Simulation summary

The reaction SiH4 → SiH3* + H* on amorphous HfO2 with 6.7 OH/nm² (1.19 nm² cell, gas at 10 Pa) was studied in transition-state theory on r²SCAN+rVV10 (remark: this method missed its lab check on sticking probabilities; a higher saddle may lie on the way; one patch of a glass that a learned potential made; other bonds change too; the product can fall back, so it assumes a further step that takes 1 s; the saddle covers only part of the step; with estimated vibrations), where its log10 of the net turnover frequency in s⁻¹ at 150 °C, neglecting competing reactions equals -15.9, its log10 of the net turnover frequency in s⁻¹ at 250 °C, neglecting competing reactions equals -15.3, its log10 of the net turnover frequency in s⁻¹ at 350 °C, neglecting competing reactions equals -14.9 and its log10 of the net turnover frequency in s⁻¹ at 450 °C, neglecting competing reactions equals -14.6.
Within transition-state theory on ωB97M-V//r²SCAN+rVV10, the reaction O-H* + Mo(NtBu)2(NMe2)2 → O-Mo(NtBu)2(NMe2)* + HNMe2 (Mo(NtBu)2(NMe2)2 = bis(tert-butylimido)bis(dimethylamido)molybdenum) at a full inhibitor layer of (dimethylamino)trimethylsilane (bound by SiMe3(NMe2) + H* → SiC3H9* + C2H7N; 2.8 per nm²) on amorphous SiO2 with 4.1 OH per nm² (1.45 nm² cell, gas at 10 Pa) (remark: not checked against measurements; one patch of a glass that a learned potential made; the slab has a lower form; with estimated vibrations) is found to have a log10 of the net turnover frequency in s⁻¹ at 150 °C, neglecting competing reactions of -23.2, a log10 of the net turnover frequency in s⁻¹ at 250 °C, neglecting competing reactions of -20.4 and a log10 of the net turnover frequency in s⁻¹ at 350 °C, neglecting competing reactions of -18.4.
The reaction C4H10O3P* → C4H9* + HO3P* at a full inhibitor layer of butylphosphonic acid (bound by BuPO3H2 → PC4H10O3* + ½ H2; 5.9 per nm²) on clean molybdenum (110) surface (1.54 nm² cell) was studied in transition-state theory on optB88-vdW//r²SCAN+rVV10 (remark: r2SCAN+rVV10 missed its lab check on layers' densities and losses; a lower path may exist; a structure isn't fully relaxed; faster ways of decomposing weren't searched; other bonds change too; the product can fall back, so it assumes a further step that takes 1 s; the products may lie far above their lowest places; with estimated vibrations), where its log10 of the net turnover frequency in s⁻¹ at 150 °C, neglecting competing reactions equals -58.1, its log10 of the net turnover frequency in s⁻¹ at 250 °C, neglecting competing reactions equals -47.0, its log10 of the net turnover frequency in s⁻¹ at 350 °C, neglecting competing reactions equals -39.5 and its log10 of the net turnover frequency in s⁻¹ at 450 °C, neglecting competing reactions equals -34.0.
Within transition-state theory on r²SCAN+rVV10, the reaction MoO2Br2 → MoO2Br* + Br* at a full inhibitor layer of acetylacetone (enol) (bound by Hacac → C5H7O2* + ½ H2; 3.4 per nm²), less one molecule per cell, on bare TiN(100) (1.78 nm² cell, gas at 10 Pa) (remark: not checked against measurements; from a constrained structure, not a true saddle; the adsorbed precursor is ionized, so this holds only at about one per cell; the top may be a constrained point on the way into the layer; with estimated vibrations) is found to have a log10 of the net turnover frequency in s⁻¹ at 250 °C, neglecting competing reactions of 4.1, a log10 of the net turnover frequency in s⁻¹ at 400 °C, neglecting competing reactions of 4.1 and a log10 of the net turnover frequency in s⁻¹ at 550 °C, neglecting competing reactions of 4.0.
The reaction O-H* + MoO2Cl2 → O-MoO2Cl* + HCl at a full inhibitor layer of ethanol (bound by EtOH + OH* → C2H5O* + H2O; 5.4 per nm²) on amorphous Al2O3 with 7.2 OH/nm² (1.11 nm² cell, gas at 10 Pa) was studied in transition-state theory on rev-vdW-DF2//r²SCAN+rVV10 (remark: not checked against measurements; one patch of a glass that a learned potential made; the slab has a lower form; with estimated vibrations), where its log10 of the net turnover frequency in s⁻¹ at 250 °C, neglecting competing reactions equals -0.4, its log10 of the net turnover frequency in s⁻¹ at 400 °C, neglecting competing reactions equals -0.6 and its log10 of the net turnover frequency in s⁻¹ at 550 °C, neglecting competing reactions equals -0.6.
Within transition-state theory on HSE06-D3(BJ)//r²SCAN+rVV10, the reaction O-H* + HfCl4 → O-HfCl3* + HCl at a full inhibitor layer of acetylacetone (enol) (bound by Hacac + OH* → C5H7O2* + H2O; 3.1 per nm²), less one molecule per cell, on amorphous Ta2O5 with 4.7 OH/nm² (1.27 nm² cell, gas at 10 Pa) (remark: not checked against measurements; from a constrained structure, not a true saddle; one patch of a glass that a learned potential made; the slab has a lower form; with estimated vibrations) is found to have a log10 of the net turnover frequency in s⁻¹ at 150 °C, neglecting competing reactions of 2.8, a log10 of the net turnover frequency in s⁻¹ at 250 °C, neglecting competing reactions of 4.0 and a log10 of the net turnover frequency in s⁻¹ at 350 °C, neglecting competing reactions of 4.1.
Within transition-state theory on r²SCAN+rVV10, the reaction CoCp2 → C10H9Co* + H* (by C-H scission; CoCp2 = bis(cyclopentadienyl)cobalt) on bare Ru(0001) (1.01 nm² cell, gas at 10 Pa) (remark: this method missed its lab check on sticking probabilities; assumes that the H is carried off) is found to have a log10 of the net turnover frequency in s⁻¹ at 150 °C, neglecting competing reactions of 4.3, a log10 of the net turnover frequency in s⁻¹ at 250 °C, neglecting competing reactions of 4.2, a log10 of the net turnover frequency in s⁻¹ at 350 °C, neglecting competing reactions of 4.2 and a log10 of the net turnover frequency in s⁻¹ at 450 °C, neglecting competing reactions of 4.2.
The reaction Si-H* + HfCp(OMe)3 → Si-Hf(C5H5)(OMe)2* + MeOH (HfCp(OMe)3 = (cyclopentadienyl)trimethoxohafnium) on H-passivated Si(100)-2×1 with each dimer atom bonded to one H (1.18 nm² cell, gas at 10 Pa) was studied in transition-state theory on rev-vdW-DF2//r²SCAN+rVV10 (remark: this method missed its lab check on sticking probabilities; with estimated vibrations), where its log10 of the net turnover frequency in s⁻¹ at 150 °C, neglecting competing reactions equals -12.4, its log10 of the net turnover frequency in s⁻¹ at 250 °C, neglecting competing reactions equals -10.8, its log10 of the net turnover frequency in s⁻¹ at 350 °C, neglecting competing reactions equals -9.7 and its log10 of the net turnover frequency in s⁻¹ at 450 °C, neglecting competing reactions equals -8.9.
The reaction MoCp2H2 → C10H11Mo* + H* (by C-H scission; MoCp2H2 = bis(cyclopentadienyl)dihydridomolybdenum) at a full inhibitor layer of acetic acid (bound by AcOH → C2H3O2* + ½ H2; 7.4 per nm²), less one molecule per cell, on clean tungsten (110) surface (1.48 nm² cell, gas at 10 Pa) was studied in transition-state theory on r²SCAN+rVV10 (remark: not checked against measurements; a higher saddle may lie on the way; a product has no bond to the surface, and might desorb; with estimated vibrations), where its log10 of the net turnover frequency in s⁻¹ at 150 °C, neglecting competing reactions equals -34.3, its log10 of the net turnover frequency in s⁻¹ at 250 °C, neglecting competing reactions equals -27.9 and its log10 of the net turnover frequency in s⁻¹ at 350 °C, neglecting competing reactions equals -23.6.
The reaction MoCl5 → MoCl4* + Cl* at a full inhibitor layer of acetic acid (bound by AcOH → C2H3O2* + ½ H2; 6.7 per nm²), less one molecule per cell, on bare Cu(111) (1.48 nm² cell, gas at 10 Pa) was studied in transition-state theory on r²SCAN+rVV10 (remark: not checked against measurements; from a constrained structure, not a true saddle; the adsorbed precursor is ionized, so this holds only at about one per cell; the inhibitors move aside, over an unknown barrier; the product can fall back, so it assumes a further step that takes 1 s; the top may be a constrained point on the way into the layer; with estimated vibrations), where its log10 of the net turnover frequency in s⁻¹ at 250 °C, neglecting competing reactions equals 4.1, its log10 of the net turnover frequency in s⁻¹ at 400 °C, neglecting competing reactions equals 4.1 and its log10 of the net turnover frequency in s⁻¹ at 550 °C, neglecting competing reactions equals 3.0.
Within transition-state theory on rev-vdW-DF2//r²SCAN+rVV10, the reaction RuO4 → RuO4 (which only trades O with the surface, and is left with no bond to it) on amorphous WO3 with an OH density of 4.1 nm⁻², as a model of native W oxide (1.46 nm² cell, gas at 10 Pa) (remark: this method missed its lab check on sticking probabilities; a product has no bond to the surface, and might desorb; one patch of a glass that a learned potential made; the product can fall back, so it assumes a further step that takes 1 s; the saddle covers only part of the step; the saddle may be that of another motion) is found to have a log10 of the net turnover frequency in s⁻¹ at 150 °C, neglecting competing reactions of -8.5, a log10 of the net turnover frequency in s⁻¹ at 250 °C, neglecting competing reactions of -8.8, a log10 of the net turnover frequency in s⁻¹ at 350 °C, neglecting competing reactions of -9.3 and a log10 of the net turnover frequency in s⁻¹ at 450 °C, neglecting competing reactions of -9.6.
The reaction O-H* + Mo(NtBu)2(NMe2)2 → O-Mo(NtBu)2(NMe2)* + HNMe2 (Mo(NtBu)2(NMe2)2 = bis(tert-butylimido)bis(dimethylamido)molybdenum) on hydroxylated monoclinic ZrO2(-111), with 4.5 bridging OH per nm² (1.33 nm² cell, gas at 10 Pa) was studied in transition-state theory on optB88-vdW//r²SCAN+rVV10 (remark: r2SCAN+rVV10 missed its lab check on sticking probabilities; a lower path may exist; includes a rearrangement of the surface), where its log10 of the net turnover frequency in s⁻¹ at 150 °C, neglecting competing reactions equals 4.2, its log10 of the net turnover frequency in s⁻¹ at 250 °C, neglecting competing reactions equals 4.1, its log10 of the net turnover frequency in s⁻¹ at 350 °C, neglecting competing reactions equals 3.9 and its log10 of the net turnover frequency in s⁻¹ at 450 °C, neglecting competing reactions equals 2.8.